First-principles data

Crystal	System	Functional	Remark	Result
bilayer-stepped 4H-SiC(0001), otherwise H-saturated	reaction BH2* → BH* + H* (decomposition of an adsorbed fragment; the group's H moves to a surface C atom that is two bonds from its site) at two neighbouring atoms of a step's edge (C-BH2 and bare C), 2.62 nm² cell	transition-state theory on r2SCAN+rVV10	this method missed its lab check on barriers	log10 of the rate constant of crossing the barrier in s⁻¹ (1100 °C) 9.9; log10 of the rate constant of crossing the barrier in s⁻¹ (1350 °C) 10.4; log10 of the rate constant of crossing the barrier in s⁻¹ (1600 °C) 10.7
N2H4* + Br* → NH2NH* + HBr* step on the (321) surface of Mo	-	optB88-vdW//rev-vdW-DF2	not checked against measurements	reaction energy (each species adsorbed separately) 1.62 eV